Crystal & System & Theory & Remark & net magnetic moment (spin only) in charge state +3 [μ_B] & Peak single-atom spin from Hirshfeld population analysis, on N, in the +3 charge state [μ_B] \\
\hline
C vacancy with 4 N in place of 4 Si beside it near the interface of SiO2 on the polar faces of 4H-SiC & 3.8 Å into the 4H-SiC from interface 1, the Si face, (0001), of 4H-SiC against SiO2 & DFT-HSE06 & one site in one model & 1 & 0.39 \\